delafossite CuYO2 in R-3m, no. 166; AFQMC on cohesion (against r2SCAN); correction by AFQMC to the cohesive energy: 0.00 eV per atom